interstitial H in amorphous In-Ga-Zn oxide (In:Ga:Zn = 1:3:6), charge -1, with H bonded to Zn at 1.57 Å, Zn at 1.85 Å, and 2.46 Å from the nearest O
functional: r2SCAN
remark: a learned potential made the glass; this method's wavenumbers just missed their lab check
frequency of the highest harmonic H mode: 1752 cm-1
H Bader charge: -0.42 e

interstitial H in a non-crystalline In-Ga-Zn mixed oxide (In:Ga:Zn = 3:1:1 by moles of metal), charge: -1, H–Zn bond: 1.72 Å, H–In bond: 1.76 Å, nearest O to H: 2.22 Å
functional: r2SCAN
remark: a learned potential made the glass; this method's wavenumbers just missed their lab check
frequency of the highest harmonic H mode: 1832 cm-1
H Bader charge: -0.41 e